With r2SCAN, we obtain for the point defect Ta(Ca) in intermetallic CaCu₅ in P6/mmm, no. 191 (16.7% Ta-doped) a density of states within about 0.4 eV of the Fermi level of 0.434 states/eV per atom.
With r2SCAN+D3(BJ), we obtain for the point defect As(C) (next to 3 Si) in ordered Ge₀.₅Si₀.₅C in P3m1, no. 156 (1 out of 18) (remark: doubtful: it includes the strain energy of another functional's geometry) a substitution energy of 2.01 eV.
Calculations on LaYTe₆ (lanthanum yttrium telluride) in Amm2, no. 38 with PBE+D3(BJ) yield a lattice constant a of 4.319 Å, a lattice constant b of 4.317 Å, a lattice constant c of 25.64 Å, a density of 6.900 g/cm³, a mean distance to the nearest neighbour of 3.122 Å and a mean spacing of the layers of 12.82 Å.
With PET-OMAD-S (machine-learned potential), we obtain for intermetallic TaV in Cmmm, no. 65 an energy of formation of 0.08 eV per atom.
Calculations on MoNbO₄ (molybdenum niobium oxide) in P4̄2₁m, no. 113 with PBE yield a volume of 11.6 Å³ per atom.
Calculations on hexagonal LaCl₃ with PBEsol yield a static permittivity of 9.2. As measured, it has a static permittivity of 9.66 (hexagonal, single crystal, along c, 293 K, IR reststrahlen reflection fit).
With WC, we obtain for NiCr₂Te₄ (nickel chromium telluride) in C2/m, no. 12 a net moment of 0.79 μB per atom.
Calculations on a (112̄0)-oriented surface of Ge₂SiC in P3m1, no. 156 (7.0 Å thick film) with LDA (remark: doubtful: it includes the strain energy of another functional's geometry) yield a surface energy of 0.70 J/m².
With r2SCAN, we obtain for the neutral point defect Va(Ge) (site 4 of 5) in GeC in P3m1, no. 156 (C-rich environment, 30 atoms per supercell) (remark: doubtful: it includes the strain energy of another functional's geometry) a defect formation energy of 7.28 eV.
Calculations on a (001)-oriented surface of α-cristobalite GeO₂ in P4₁2₁2, no. 92 (11.0 Å thick film) with LDA yield an electron affinity of 5.73 eV.
Calculations on the neutral point defect Ge(As) in Ge₃As₄ in P4̄3m, no. 215 (Ge-rich environment, 28 atoms per supercell) with LDA yield a defect formation energy of 0.67 eV.
With HSE06, we obtain for a (112̄0)-oriented surface of YScInN₃ (yttrium scandium indium nitride) in P3m1, no. 156 (6.7 Å thick film) an ionization potential of 4.31 eV.